Computed values

* Ba4SrO5 in I4/m: r2SCAN net spin moment 0.0 μB/atom